Simulation summary

rhombohedral MgO (magnesium oxide) (R3m) | PBEsol | lowest zone-centre optic mode frequency (negative when imaginary) 102.2 cm⁻¹
monoclinic CuAl$_{2}$Se$_{3}$I (Cm) | PBEsol | lowest zone-centre optic mode frequency (negative when imaginary) 37.17 cm⁻¹
ZnRhIn2 (P4/mmm) | SevenNet-0 (machine-learned potential) | lowest zone-centre optic mode frequency (negative when imaginary) -48.83 cm⁻¹
cubic MnV$_{2}$O$_{4}$ | PET-OMat-S (machine-learned potential) (remark: not the ground state) | lowest zone-centre optic mode frequency (negative when imaginary) 164.3 cm⁻¹
tetragonal Sr$_{2}$F$_{2}$ClBr (P4mm) | r²SCAN | lowest zone-centre optic mode frequency (negative when imaginary) 95.27 cm⁻¹ | average κ$_{L}$ at 300 K 2.300 W/(m K) | κ$_{L}$ (⊥ c, 300 K) 2.763 W/(m K) | lattice thermal conductivity κ$_{L}$ along c at 300 K 1.375 W/(m K) | average lattice thermal conductivity of the isotopically pure crystal at 300 K 2.312 W/(m K)
rhombohedral Hf$_{2}$V$_{3}$Co (R-3m), +2% uniaxial deformation along [11-20], cell otherwise fixed | SevenNet-0 (machine-learned potential) | lowest zone-centre optic mode frequency (negative when imaginary) 43.43 cm⁻¹
rhombohedral In$_{7}$P$_{6}$Sb (R3m), [1-100]–[11-20] shear strain: +1.5% | PET-OMAD-S (machine-learned potential) | lowest zone-centre optic mode frequency (negative when imaginary) 20.20 cm⁻¹
Sr2PtH4 (I4/mmm), +2% biaxial strain in the (001) plane | HSE06 | lowest zone-centre optic mode frequency (negative when imaginary) 76.18 cm⁻¹